Calculated properties

Calculations on the reaction Ru(chd)(CO)3* → Ru(cyclo[CH2CHCHCHCHCH])(CO)3* + H* on Ru(0001) precovered with 7.5 H per nm² (1.59 nm² cell, chd: 1,3-cyclohexadiene) with RPBE//rev-vdW-DF2 yield a reaction barrier measured from the adsorbed reactant of 0.97 eV, a transition-state energy referenced to the vapour-phase reactant of 0.08 eV and a coverage-induced shift of the transition-state energy from its clean-surface value, both relative to the gas phase of 0.35 eV. Calculations on MoO₂Br* dissociation to MoOBr* + O* at the (111) surface of molybdenum with r²SCAN+rVV10//rev-vdW-DF2 (remark: the same calculation in rev-vdW-DF2 missed its lab check) yield a reaction barrier measured from the adsorbed reactant of 0.97 eV. Calculations on CH₂C(ads) → CHC(ads) + H(ads) on Si-terminated tetragonal MoSi₂(112) with RPBE//rev-vdW-DF2 (remark: the surface itself rearranges) yield a reaction barrier measured from the adsorbed reactant of 1.50 eV. With r²SCAN+rVV10//rev-vdW-DF2, we obtain for the reaction Rh(CH3C(O)CHC(CH2)O)(C2H4)2* → Rh(C2H4)2* + CH3C(O)CHC(CH2)O* on Rh(211) (remark: the same calculation in rev-vdW-DF2 missed its lab check; the slab's lower magnetic state isn't used) a reaction barrier measured from the adsorbed reactant of 0.89 eV. Calculations on the reaction N2* → 2 N* on Al-terminated θ-CuAl2(001) with RPBE//rev-vdW-DF2 (remark: the surface itself rearranges; the reactant is unbound in this method, so this means little) yield a reaction barrier measured from the adsorbed reactant of 0.78 eV. With r²SCAN+rVV10//rev-vdW-DF2, we obtain for Ir(CH₂CHCH₂)(CO)₂* → Ir(CO)₂* + CH₂CHCH₂* on Ir(111) (remark: the same calculation in rev-vdW-DF2 missed its lab check) a reaction barrier measured from the adsorbed reactant of 0.92 eV. Calculations on the reaction SiCl3CH3* → CH3* + SiCl3* on Si-terminated ZrSi2(021) (axes c < a < b) with r²SCAN+rVV10//rev-vdW-DF2 (remark: the same calculation in rev-vdW-DF2 missed its lab check) yield a reaction barrier measured from the adsorbed reactant of 1.86 eV and a transition-state energy referenced to the vapour-phase reactant of 1.45 eV. Calculations on the surface reaction CH₂NH_ads → CHNH_ads + H_ads on Al₃Sc(111), Al/Sc termination with rev-vdW-DF2 (remark: this method missed its lab check) yield a reaction barrier measured from the adsorbed reactant of 0.65 eV and a transition-state energy referenced to the vapour-phase reactant of -1.46 eV. With optB88-vdW//rev-vdW-DF2, we obtain for W(C₂H₅)F₂* dissociation to W(C₂H₅)F* + F* at the (110) surface of tungsten (remark: the same calculation in rev-vdW-DF2 missed its lab check) a reaction barrier measured from the adsorbed reactant of 0.34 eV. With RPBE//rev-vdW-DF2, we obtain for CHCHCHCHCHC dissociation into CHCHCHCHC and CH on the Al-terminated (110) surface of γ-TiAl a reaction barrier measured from the adsorbed reactant of 0.72 eV. Calculations on the surface reaction Ni(cyclo[CCHCHCHCH])(NO)(ads) → Ni(NO)(ads) + cyclo[CCHCHCHCH](ads) on NiAl(110) with Al/Ni termination with RPBE//rev-vdW-DF2 (remark: the barrier may be too low, as DFT didn't follow the whole path; DFT didn't follow the whole path) yield a reaction barrier measured from the adsorbed reactant of 1.60 eV. Calculations on the surface reaction CH₃C_ads → CH₂C_ads + H_ads on NiSi(111), Ni/Si termination with r²SCAN+rVV10//rev-vdW-DF2 (remark: the same calculation in rev-vdW-DF2 missed its lab check) yield a reaction barrier measured from the adsorbed reactant of 0.83 eV. With RPBE//rev-vdW-DF2, we obtain for AlH₃Cl* dissociation to AlH₂Cl* + H* at the (111) surface of copper a reaction barrier measured from the adsorbed reactant of 0.10 eV. Calculations on the elementary step MoO(NH)(OH)Cl₂* → Mo(NH)(OH)Cl₂* + O* on β-Mo₂N(001) (Mo/N termination) with optB88-vdW//rev-vdW-DF2 (remark: the same calculation in rev-vdW-DF2 missed its lab check) yield a reaction barrier measured from the adsorbed reactant of 1.33 eV. Calculations on the surface reaction Ti(NH₂)F_ads → Ti(NH)F_ads + H_ads on TiN(100), N/Ti termination with r²SCAN+rVV10//rev-vdW-DF2 (remark: the same calculation in rev-vdW-DF2 missed its lab check; the barrier may be too low, as DFT didn't follow the whole path) yield a reaction barrier measured from the adsorbed reactant of 0.88 eV. With r²SCAN+rVV10//rev-vdW-DF2, we obtain for the reaction tmeda* → CH3N(CH2)CH2CH2N(CH3)CH3* + H* on Si-terminated CoSi2(111) (tmeda: tetramethylethylenediamine) (remark: the same calculation in rev-vdW-DF2 missed its lab check) a reaction barrier measured from the adsorbed reactant of 1.03 eV and a transition-state energy referenced to the vapour-phase reactant of -0.84 eV. With optB88-vdW//rev-vdW-DF2, we obtain for the reaction Ta((CH3)3CN)(NH2)* → Ta((CH3)3CNH)(NH)* on N-terminated ε-TaN(10-11) (remark: the same calculation in rev-vdW-DF2 missed its lab check) a reaction barrier measured from the adsorbed reactant of 2.11 eV. With RPBE//rev-vdW-DF2, we obtain for SiF₂CH₃* dissociation into SiFCH₃* and F* on the Si-terminated C49-TiSi₂(021) surface (a < c < b) a reaction barrier measured from the adsorbed reactant of 0.83 eV. With r²SCAN+rVV10//rev-vdW-DF2, we obtain for the reaction Ni(dmap)* → Ni(CH3N(CH2)CH2CH(CH3)O)* + H* on Ni-terminated δ-Ni2Si(100) (axes b < a < c) (dmap: 1-dimethylamino-2-propoxide) (remark: the same calculation in rev-vdW-DF2 missed its lab check; the barrier may be too low, as DFT didn't follow the whole path) a reaction barrier measured from the adsorbed reactant of 1.07 eV. Calculations on SiBr₃Cl(ads) → SiBr₃(ads) + Cl(ads) on Si-terminated tetragonal WSi₂(112) with rev-vdW-DF2 (remark: this method missed its lab check) yield a reaction barrier measured from the adsorbed reactant of 0.60 eV and a transition-state energy referenced to the vapour-phase reactant of 0.08 eV. Calculations on the reaction Al(CH3)(Cp)* → Al(Cp)* + CH3* on Al-terminated Al3Ti(110) with RPBE//rev-vdW-DF2 yield a reaction barrier measured from the adsorbed reactant of 0.09 eV. With r²SCAN+rVV10//rev-vdW-DF2, we obtain for the reaction Mo((CH3)3CN)2(N(CH3)2)2* → Mo(CH3C(CH2)(CH3)N)((CH3)3CN)(N(CH3)2)2* + H* on Si-terminated Mo3Si(110) (remark: the same calculation in rev-vdW-DF2 missed its lab check) a reaction barrier measured from the adsorbed reactant of 1.66 eV and a transition-state energy referenced to the vapour-phase reactant of -1.73 eV. With optB88-vdW//rev-vdW-DF2, we obtain for the surface reaction AlHF₂_ads → AlHF_ads + F_ads on IrAl(110), Al/Ir termination (remark: the same calculation in rev-vdW-DF2 missed its lab check; a bond is so stretched that an adsorbate may be little more than its pieces; the saddle has no imaginary mode on a rigid slab) a reaction barrier measured from the adsorbed reactant of 1.16 eV. Calculations on CH* -> C* + H* on Al-terminated RuAl(100) with optB88-vdW//rev-vdW-DF2 (remark: the same calculation in rev-vdW-DF2 missed its lab check; the barrier may be too low, as DFT didn't follow the whole path) yield a reaction barrier measured from the adsorbed reactant of 1.48 eV.